Simulation summary

Task: estimate the r2SCAN+rVV10 with HSE06 band edges result for cubic LaH2 (110) deposited on tetragonal Tb2O2Te (103) (remark: this method failed a lab check: a barrier's change between two metals on one substrate; 4f levels left out).
Answer: φ_Bn 0.10 eV and φ_Bp 1.67 eV

Task: estimate the r2SCAN+rVV10 result for tetragonal YB4 (100) deposited on orthorhombic ZrSi2 (021).
Answer: work of separation 2.06 J/m2, shortest distance across the interface 2.04 Å and contact potential difference (CPD) -1.18 eV

Task: estimate the r2SCAN+rVV10 result for the Pb (111)–ML SnS interface.
Answer: unrelaxed work of separation W_sep 0.469 J/m2, height of the monolayer above the substrate surface 3.256 Å, contact work function 3.834 eV and sheet-induced vacuum level shift 0.022 eV

Q: What does r2SCAN meta-GGA give for interfacial N_Si in the C49-TiSi2(010)/Si(001) contact (1.69×10¹⁴ per cm²) (remark: another sort of site lies lower; an idealized interface; this method failed its lab check)?
A: The Δφ_Bn, doped minus clean interface is -0.01 eV.

Task: estimate the r2SCAN+rVV10 result for Ni(111) on Si3N4(0001) (α-silicon nitride structure).
Answer: interfacial spacing d 1.49 Å

Task: estimate the r2SCAN+rVV10 result for cubic LaCd (100) deposited on cubic ZrCoBi (100).
Answer: shortest distance across the interface 2.24 Å and interface dipole -0.52 eV

Q: What does r2SCAN+rVV10 give for ZrSe2/PdSe2 bilayer?
A: The binding energy per unit area is 14.10 meV Å⁻², the vdW gap width is 3.272 Å and the interface dipole is 0.087 eV.

Task: estimate the r2SCAN meta-GGA result for a TiAl contact to α-Ga2O3 (0001).
Answer: interfacial energy σ -3.77 J/m2